Calculated properties

At the DD-r2SCAN + one-dimensional multiphonon theory with HSE06 coupling level, Ge on Al's site next to a vacancy of O in alpha-Al2O3 [R-3c] (net spin 1 μB at charge 0 and 0 μB at charge -1) (remark: depends on where the coupling is taken; such values missed their lab check badly, and real capture can be far faster) shows a direct multiphonon capture cross-section at 300 K (electron capture at charge 0) of 2.1e-18 cm².
According to HSE06, Zr substituting for Zn (ZrZn) in ordered inverse spinel zinc orthostannate [P4_122] (4a site, CN = 6 (O), d_avg = 2.13 Å) has a distance from the Zr atom to its nearest neighbour, O (charge +2) of 2.01 Å and a displacement of the Zr atom from the lattice site (charge +2) of 0.09 Å.
According to HSE06 on r2SCAN geometries, an O atom (bonded to 1 Ga and 3 Zn; 3.11 Å from the defect) at an O vacancy with one H 4.0 Å away (charge -1; as H on metal; the missing O was bonded to 2 Ga and 2 Zn; the metals nearest to the vacant site are Ga at 1.3 Å, Zn at 1.8 Å, Zn at 2.0 Å, Zn at 3.1 Å and Ga at 3.6 Å) in a-In–Ga–Zn–O with cation ratio In:Ga:Zn = 1:3:6 (remark: such values missed their lab check; a learned potential made the glass; metals trap two of the electrons, and in HSE06 such forms are almost never as stable as charge +1; includes a lasting rearrangement of the glass) has a quadrupole coupling C_Q of ¹⁷O of 2.42 MHz.
According to ωB97M-V//ωB97X-D3(BJ), the gas-phase dissociative electron attachment e⁻ + Sc(OH)(OEt)2 → Sc(OH)(OEt) + OEt⁻ (remark: not checked against measurements) has a thermochemical threshold energy at 0 K of 3.28 eV.
At the r2SCAN with semicore states level, an O atom (bonded to 1 In, 2 Ga and 1 Zn at 1.95 to 2.18 Å) in a-In–Ga–Zn–O with cation ratio In:Ga:Zn = 3:2:1 (quenched sample no. 3, free of defects) (remark: such values missed their lab check; a learned potential made the glass) shows a quadrupole coupling C_Q of ¹⁷O of -3.23 MHz.
According to r2SCAN, a Te-vacancy complex (TeSi–VSi) in silicon (minimum-energy configuration at every charge state) has a relaxation volume (charge +1, Fermi level at the valence band top) of -2.9 Å³, a relaxation volume (charge +1, Fermi level at the conduction band bottom) of -5.7 Å³, a slope of the formation energy with tensile biaxial strain in the (001) plane (charge +1, Fermi level at the valence band top, minimum over orientations) of -29 meV/%, a slope of the formation energy with tensile biaxial strain in the (001) plane (charge +1, Fermi level at the valence band top, maximum over orientations) of 123 meV/%, a slope of the formation energy with tensile strain under uniaxial stress along [110] (charge +1, Fermi level at the valence band top, minimum over orientations) of -28 meV/% and a slope of the formation energy with tensile strain under uniaxial stress along [110] (charge +1, Fermi level at the valence band top, maximum over orientations) of 143 meV/%.
At the DD-r2SCAN level, F substituting for O (FO) in hexagonal lanthanum oxide (O site, CN = 6 (La), d_avg = 2.73 Å, M = 0 μB (q = +1), 1 μB (q = 0)) (remark: from an extrapolated curve; such values missed their lab check) shows a relaxation energy (charge 0, from the geometry of charge +1) of 0.91 eV and a Huang Rhys factor (charge 0, from the geometry of charge +1) of 26.
According to ωB97M-V with measured sublimation enthalpies, the reaction Rh(MeCp)(chd)(g) + 33/2 O3(g) → Rh(s) + C6H6(g) + 6 CO2(g) + 33/2 O2(g) + 9/2 H2O(g) (chd: 1,3-cyclohexadiene) (remark: this method missed its lab check) has a reaction enthalpy at 298 K of -67.91 eV.
At the PBEsol on rescaled r2SCAN geometries level, an unsupported (100) film with a thickness of 0.69 nm, made of ScAl2 [Fd-3m] (7 layers, Al on both surfaces, 300 K, current ∥ less conductive in-plane <110>) (remark: not checked against measurements; the relaxation wasn't fully converged; functionals differ widely on its moments) shows a ballistic conductance per width (Fermi level shifted by -0.2 eV) of 3.96 G₀/nm, a ballistic conductance per width (Fermi level shifted by -0.1 eV) of 3.18 G₀/nm, a ballistic conductance per width (Fermi level shifted by +0.1 eV) of 3.72 G₀/nm and a ballistic conductance per width (Fermi level shifted by +0.2 eV) of 2.39 G₀/nm.
At the r2SCAN+rVV10 level, a pseudomorphic Ta overlayer on clean cubic TaN(100) (remark: this method missed its lab check on wetting; includes a change of the substrate itself; a soft, vacancy-free slab, unlike the real crystal) shows an energy per atom to add monolayer 3 from the unstrained bulk metal of -0.11 eV.
According to r2SCAN+rVV10, the band of the symmetric Ru-Si stretch of SiH bonded to three Ru (mixed with the wag of H bonded to Ru and Si; one mode per cell) at the reacting site before the step Cl* + SiH3* → SiH3Cl (earlier: SiH3Cl dissociates at its bond to Cl) on bare Ru(0001) surface (simulation cell of 1.0 nm²) has a mean length of the stretching bonds of 2.361 Å, a Cartesian force constant between the bond's two atoms (along the bond) of 7.3 eV/Å² and a share of the named motion in the band of 58 %.
At the optB88-vdW//rev-vdW-DF2 level, the surface step cod* + O* → cyclo[CH2CH2CHCHCH2CHCHCH]* + OH* on Ir(100) (cod: 1,5-cyclooctadiene) (remark: the same calculation in rev-vdW-DF2 missed its lab check) shows an activation barrier from the separately adsorbed reactants of 1.01 eV.
At the PBEsol level, the band of the Hf-O stretch of O bonded to three Hf and Si (mixed with the skeletal bend at Si bonded to two Cl, two O and Si; one mode per cell) at the reacting site after the step O-H* + Si2Cl6 → O-Si(SiCl3)Cl2* + HCl (SiCl3 = trichlorosilyl) on hydroxylated m-HfO2(-111) with 2.3 terminal and 2.3 bridging OH groups per nm² (simulation cell of 1.3 nm²) (remark: such values missed their lab check in r2SCAN+rVV10; the product may have lower forms; less sure, as it couples to atoms that were held) shows a harmonic wavenumber of 439 cm-1.
According to LAK on r2SCAN geometries, an O atom (bonded to 1 In and 2 Ga; 3.77 Å from the defect) at interstitial H (charge -1; as a hydroxyl; nearest metals Ga at 2.5 Å, In at 2.6 Å, In at 2.7 Å, Zn at 2.8 Å and In at 2.8 Å) in a-In–Ga–Zn–O with cation ratio In:Ga:Zn = 3:1:1 (remark: such values missed their lab check; a learned potential made the glass; it may ionize in a larger cell; metals trap two of the electrons, and in HSE06 such forms are almost never as stable as charge +1) has a quadrupole coupling C_Q of ¹⁷O of 3.65 MHz.
At the rev-vdW-DF2 level, AlH2(dmap) adsorbed on Al/Cu-terminated θ-CuAl2(101) (dmap: 1-dimethylamino-2-propoxide) (remark: a bond is so stretched that an adsorbate may be little more than its pieces) shows a zero-point energy change on adsorption of 0 eV, a net Bader charge on the adsorbate of -0.16 e, a work function change on adsorption (one adsorbate per 1.41 nm²) of -1.50 eV and a highest harmonic wavenumber of the adsorbate of 3045 cm-1.
At the HSE06 ΔSCF on r2SCAN+rVV10 geometries level, a Zr atom (in C6H16N2Zr; bonded to 2 N, and to 2 O of the surface) of the adsorbed product of the step O-H* + O-Zr(NEtMe)3* → (O)2Zr(NEtMe)2* + HNEtMe (earlier: Zr(NEtMe)4 binds at O-H and loses NEtMe as HNEtMe) on amorphous SiO2 bearing 4.1 OH groups per square nanometer (θ = 0.69 nm⁻²) (remark: not checked against measurements; one small patch, and a learned potential made the glass; the surface is metastable, as it has a lower form; the product may have lower forms; less sure for a transition metal in a compound) shows a core-level Zr 3d5/2 binding-energy shift (relative to Zr bonded to 4 N in gaseous Zr(NEtMe)4) of 1.53 eV.
According to binary-encounter-Bethe (BEB) theory on G0W0 levels//ωB97X-D3(BJ), gaseous Co(O2CH)2 (name: bis(formato)cobalt) (remark: not checked against measurements) has an electron-impact ionization rate coefficient (Maxwellian electrons, kT = 2 eV) of 1.3e-16 m³/s, an electron-impact ionization rate coefficient (Maxwellian electrons, kT = 3 eV) of 1.4e-15 m³/s, an electron-impact ionization rate coefficient (Maxwellian electrons, kT = 5 eV) of 1.1e-14 m³/s and an electron-impact ionization rate coefficient (Maxwellian electrons, kT = 10 eV) of 6.9e-14 m³/s.
According to PBEsol ΔSCF on r2SCAN+rVV10 geometries, an O atom (bonded to N, and to Cu of the surface) of intact adsorbed Co(CO)3(NO) on bare Cu(111) (coverage 1.14 per nm²) (remark: not checked against measurements) has a core-level O 1s binding-energy shift (relative to O bonded to N in gaseous Co(CO)3(NO), after adding the adsorbate-free surface's work function) of -4.92 eV.
At the HSE06 on r2SCAN geometries level, an O atom (bonded to 3 Ga and 1 Zn; to 3 Ga without the defect; 2.90 Å from the defect) at an O vacancy holding one H (charge +1; as H on metal; the missing O was bonded to 1 Ga and 2 Zn; nearest metals Ga at 1.7 Å, Zn at 2.0 Å, Zn at 2.1 Å, Ga at 3.0 Å and Zn at 3.4 Å) in Ga-Zn-O in the amorphous phase (Ga:Zn at. ratio 1:2) (remark: such values missed their lab check; a learned potential made the glass) shows a quadrupole coupling C_Q of ¹⁷O of 2.67 MHz.
At the RPBE on rescaled r2SCAN geometries level, an additional O atom in a-Ni50Ta50 (single supercell, highest saddle of the minimax percolating path, d(Ni) = 1.94 Å, d(Ta) = 1.98, 2.00 Å, ZPE-uncorrected) (remark: not checked against measurements; for H in metallic glasses such barriers are mostly above the measured ones; a learned potential made the glass) shows an activation energy of permeation (per atom, from triplet O2 gas) of -1.47 eV and an activation energy of diffusion of 1.78 eV.
According to HSE06 on r2SCAN geometries, a Ga atom (bonded to 4 O; 3.14 Å from the defect) at an O vacancy with one H 4.3 Å away (charge +1; as H on metal; the missing O was bonded to 1 In and 2 Ga; the metals nearest to the vacant site are Ga at 1.9 Å, In at 2.0 Å, Ga at 2.3 Å, In at 2.9 Å and Ga at 3.5 Å) in In-Ga-O in the amorphous phase (In:Ga at. ratio 1:2) (remark: such values missed their lab check; a learned potential made the glass; the sign means little, as η is near 1) has a quadrupole coupling C_Q of ⁷¹Ga of -13.7 MHz.
According to DD-r2SCAN, the Si-vacancy pair (SiHf–VHf) in hafnon (hafnium silicate) (minimum-energy configuration at every charge state) (remark: not checked against measurements) has a relaxation volume (charge 0) of 4.4 Å³.
According to HSE06 on r2SCAN+rVV10 geometries, monoclinic (P21/c) HfO2 with Y on 12.5% of the cation sites and W on 6.25% of the cation sites (stress-free, one quasi-random Hf26Y4W2O64 cell) (remark: not checked against measurements) has an energy relative to the polar Pca21 phase of -57.4 meV per formula unit.
At the r2SCAN+rVV10 level, polar orthorhombic (Pca21) Hf0.5Zr0.5O2 with Y on 6.25% of the cation sites and Ta on 6.25% of the cation sites (clamped to the polar phase's (001) plane at -2% biaxial strain, in its own lowest orientation, one quasi-random Hf14Zr14Y2Ta2O64 cell) shows a mean Bader charge of Y of 2.25 e, a mean Bader charge of Hf of 2.73 e, a mean Bader charge of Zr of 2.69 e, a mean Bader charge of Ta of 3.04 e and a mean Bader charge of O of -1.35 e.
At the r2SCAN level, an O atom (bonded to 4 In; 3.71 Å from the defect) at an O vacancy holding one H (charge +1; as H on metal; the missing O was bonded to 2 In and 2 Zn; nearest metals Zn at 1.8 Å, Zn at 2.0 Å, In at 2.1 Å, In at 3.0 Å and In at 3.7 Å) in In-Zn-O in the amorphous phase (In:Zn at. ratio 2:1) (remark: not checked against measurements; a learned potential made the glass; includes a lasting rearrangement of the glass; without the cell's charged background, about 0.2 eV higher per unit of positive charge; with the core hole its sign may differ) shows an initial-state O 1s binding-energy shift (relative to its element's mean in the defect-free film) of -0.19 eV and an initial-state O 1s binding-energy shift (relative to the same atom without the defect) of 0.05 eV.
At the DD-PBE0 on r2SCAN+rVV10 geometries level, perovskite SrHfO3 with 1 In for Hf and 1 Ta for Hf in 8 formula units (lowest arrangement found, stress-free, space group P-1) (remark: not checked against measurements) shows a computed band gap of 5.3 eV.
According to r2SCAN+rVV10, a surface O atom (bonded to 2 Zr, and to Si of the adsorbate; 0.1 Å above the adsorbate-free surface's top heavy atom) beside reacted SiMeCl3 (split into CH3Cl2Si (on O and Zr) and Cl (on Zr)) on pristine monoclinic ZrO2(-111) (θ = 0.75 nm⁻²) (remark: other products may be lower) has a shortest bond length O-Zr of 2.21 Å, a longest bond length O-Zr of 2.29 Å and a bond length O-Si (to the adsorbate) of 1.60 Å.
According to RPBE on rescaled r2SCAN geometries, a free-standing 0.51 nm thick (100) film of ScAl [Pm-3m] (3 atomic layers, both faces Al-terminated) has a density of states at the Fermi level of 0.784 states/(eV atom).
At the r2SCAN+rVV10 level, a 3-atom Mn cluster on Ag(111) (lowest flat-lying form) shows a shortest Mn-Mn distance within the cluster of 2.74 Å, a shortest distance to a surface Ag atom of 2.71 Å, a net Bader charge on the cluster of 1.23 e, a net Hirshfeld spin moment on the cluster of 4.7 μB and an adhesion energy against the free cluster frozen in this shape (positive if bound) of 5.10 eV.
According to r2SCAN, an unsupported (10-10) film with a thickness of 0.78 nm, made of tantalum disilicide [P6_222] (atomic layers: 11, termination: Si on both faces, as-cut spacing to next Si layer: 0.66 Å) has a density of states at the Fermi level of 0.377 states/(eV atom).
At the RPBE//r2SCAN+rVV10 level, the etch step *TiI2 + *I → TiI3(g) (the Ti is an adatom, and takes I from the terrace) on (0001) surface of titanium carrying 3.4 I per nm² on the terrace (cell area 1.19 nm²) (remark: not checked against measurements; its electronic state is in doubt; r2SCAN+rVV10's magnetism here may be an artefact; the open-shell product is less sure; the saddle may be that of another motion) shows an overall barrier (largest rise from any state to a later one, desorption included) of 3.63 eV.
At the r2SCAN+rVV10 + harmonic transition-state theory on rescaled rev-vdW-DF2 geometries and vibrations level, inward migration of oxygen at the Al/Ru-terminated (110) surface of RuAl (O coverage 1.3 × 10¹⁴ cm⁻², on-surface → subsurface (to 2.15 Å depth), lowest-energy site for each) (remark: not checked against measurements; the slab may have a lower magnetic state) shows a log10 of the rate constant in s⁻¹ (200 °C) of -10.6, a log10 of the rate constant in s⁻¹ (300 °C) of -6.5 and a log10 of the rate constant in s⁻¹ (400 °C) of -3.6.